First-principles data

Calculations on Sc5Ir4Zn in P4/mmm with r²SCAN yield a reflectivity (450 nm) of 36 %, a reflectivity (550 nm) of 52 %, a reflectivity (633 nm) of 62 % and a reflectivity (650 nm) of 64 %. With r²SCAN, we obtain for BaPd2PtAs2 in I4/mmm, #139 a reflectivity (450 nm) of 34 %, a reflectivity (550 nm) of 36 %, a reflectivity (633 nm) of 34 % and a reflectivity (650 nm) of 34 %. Calculations on Hf4TaC5 in R-3m, #166 with r²SCAN yield a reflectivity (450 nm) of 37 %, a reflectivity (550 nm) of 41 %, a reflectivity (633 nm) of 42 % and a reflectivity (650 nm) of 42 %. With r²SCAN, we obtain for ordered Zr0.5Ti0.5Ni2 in F-43m, #216 a reflectivity (450 nm) of 56 %, a reflectivity (550 nm) of 63 %, a reflectivity (633 nm) of 69 % and a reflectivity (650 nm) of 69 %. Calculations on Sc3SiC3 in Cmcm, #63 with r²SCAN yield a reflectivity (450 nm) of 36 %, a reflectivity (550 nm) of 37 %, a reflectivity (633 nm) of 35 % and a reflectivity (650 nm) of 35 %. Calculations on La2Cu5Ge3 in Ibam with r²SCAN yield a reflectivity (450 nm) of 43 %, a reflectivity (550 nm) of 42 %, a reflectivity (633 nm) of 48 % and a reflectivity (650 nm) of 50 %. With r²SCAN, we obtain for KBaBiPoO6 in P21/m, #11 a reflectivity (450 nm) of 12 %, a reflectivity (550 nm) of 13 %, a reflectivity (633 nm) of 11 % and a reflectivity (650 nm) of 11 %. Calculations on Ni6Ge2Si in P-62m, #189 with r²SCAN yield a reflectivity (450 nm) of 50 %, a reflectivity (550 nm) of 55 %, a reflectivity (633 nm) of 58 % and a reflectivity (650 nm) of 58 %. With r²SCAN, we obtain for Pt2NbGa in P63/mmc, #194 a reflectivity (450 nm) of 51 %, a reflectivity (550 nm) of 54 %, a reflectivity (633 nm) of 53 % and a reflectivity (650 nm) of 52 %. Calculations on ScTa4Ru5 in P4/mmm, #123 with r²SCAN yield a reflectivity (450 nm) of 53 %, a reflectivity (550 nm) of 49 %, a reflectivity (633 nm) of 47 % and a reflectivity (650 nm) of 47 %. With r²SCAN, we obtain for ScHf2N2 in Immm a reflectivity (450 nm) of 46 %, a reflectivity (550 nm) of 41 %, a reflectivity (633 nm) of 40 % and a reflectivity (650 nm) of 40 %. Calculations on CeMnSi2 in Cmcm with r²SCAN yield a reflectivity (450 nm) of 49 %, a reflectivity (550 nm) of 49 %, a reflectivity (633 nm) of 48 % and a reflectivity (650 nm) of 48 %. Calculations on Pd2Cu5Au in I4/mmm, #139 with r²SCAN yield a reflectivity (450 nm) of 56 %, a reflectivity (550 nm) of 62 %, a reflectivity (633 nm) of 66 % and a reflectivity (650 nm) of 67 %. With r²SCAN, we obtain for Nb5GaSi2 in I4/mcm, #140 a reflectivity (450 nm) of 52 %, a reflectivity (550 nm) of 54 %, a reflectivity (633 nm) of 56 % and a reflectivity (650 nm) of 56 %. With r²SCAN, we obtain for Lu2CoB6 in Pbam, #55 a reflectivity (450 nm) of 42 %, a reflectivity (550 nm) of 44 %, a reflectivity (633 nm) of 45 % and a reflectivity (650 nm) of 45 %. With r²SCAN, we obtain for Ba3PdPt in C2/m, #12 a reflectivity (450 nm) of 34 %, a reflectivity (550 nm) of 37 %, a reflectivity (633 nm) of 37 % and a reflectivity (650 nm) of 38 %. Calculations on ordered Ba0.5Sr0.5Sn2 in F-43m, #216 with r²SCAN yield a reflectivity (450 nm) of 52 %, a reflectivity (550 nm) of 66 %, a reflectivity (633 nm) of 73 % and a reflectivity (650 nm) of 74 %. With r2SCAN+rVV10, we obtain for Ba2Sn3Bi4 in P-1, #2 a reflectivity (450 nm) of 51 %, a reflectivity (550 nm) of 50 %, a reflectivity (633 nm) of 51 % and a reflectivity (650 nm) of 51 %. With r²SCAN, we obtain for VMnRuGe in F-43m a reflectivity (450 nm) of 56 %, a reflectivity (550 nm) of 66 %, a reflectivity (633 nm) of 63 % and a reflectivity (650 nm) of 63 %. Calculations on Ba5Pd6 in Cmmm with r²SCAN yield a reflectivity (450 nm) of 40 %, a reflectivity (550 nm) of 41 %, a reflectivity (633 nm) of 42 % and a reflectivity (650 nm) of 42 %. Calculations on Ni4GaAl in C2/m with r²SCAN yield a reflectivity (450 nm) of 43 %, a reflectivity (550 nm) of 53 %, a reflectivity (633 nm) of 58 % and a reflectivity (650 nm) of 59 %. Calculations on LaNiAl11 in C2/m, #12 with r²SCAN yield a reflectivity (450 nm) of 73 %, a reflectivity (550 nm) of 75 %, a reflectivity (633 nm) of 78 % and a reflectivity (650 nm) of 78 %. Calculations on Mg2Pd8Sb in C2/m, #12 with r²SCAN yield a reflectivity (450 nm) of 53 %, a reflectivity (550 nm) of 58 %, a reflectivity (633 nm) of 61 % and a reflectivity (650 nm) of 61 %. With r²SCAN, we obtain for Mg2PdAgAu4 in P4/mmm a reflectivity (450 nm) of 60 %, a reflectivity (550 nm) of 60 %, a reflectivity (633 nm) of 71 % and a reflectivity (650 nm) of 74 %.